Task: estimate the PBEsol result for Ir$_{2}$V (space group I4$_{1}$/amd, no. 141).
Answer: elastic tensor component C$_{13}$ 233.1 GPa, elastic tensor component C$_{33}$ 520.5 GPa, elastic tensor component C$_{44}$ 191.0 GPa, maximum atom-resolved spin moment 0.123 μB, Poisson's ratio (Hill) 0.276 and longitudinal sound speed in the polycrystalline material 5.649 km s⁻¹

Task: estimate the HSE06 result for As$_{2}$BGa$_{2}$Sb(100) (space group Imm2, no. 44) (thickness t = 3.9 Å).
Answer: valence band maximum below the vacuum level 5.58 eV

Task: estimate the r2SCAN result for K2PtTe2 (space group Immm).
Answer: theoretical VBM–CBM gap 0.99 eV

Task: estimate the PBEsol+DMFT result for the (100) surface of LaRhPtAl2 (space group P4/nmm) (8.7 Å film).
Answer: theoretical VBM–CBM gap 0.00 eV

Task: estimate the evGW0@PBEsol result for the neutral oxygen interstitial (O$_{i}$) in GaIn$_{2}$N$_{6}$Sc$_{3}$ (space group P$\bar{3}$m1, no. 164) (36-site supercell).
Answer: theoretical largest eigenvalue gap in the neighborhood of the Fermi level 1.539 eV and theoretical electronic gap between occupied and empty levels 1.539 eV

Q: What does r2SCAN+SOC give for AgRu$_{2}$Y$_{4}$(0001) (space group R$\bar{3}$m, no. 166) (thickness t = 7.7 Å)?
A: The electron work function is 2.62 eV.

Q: What does HLE17 give for sulfur incorporated on the germanium sublattice (S$_{Ge}$) in antifluorite magnesium germanide (site fraction 1/16)?
A: The theoretical largest eigenvalue gap in the neighborhood of the Fermi level is 0.556 eV and the theoretical electronic gap between occupied and empty levels is 0.000 eV.
In the lab, undoped Mg2Ge (cubic, Fm-3m) shows a band gap of 0.55 eV.

Q: What does PET-MAD-S 1.6 (machine-learned potential) give for Cu$_{2}$GaInSe$_{4}$ (space group I$\bar{4}$, no. 82)?
A: The bulk modulus K is 26 GPa.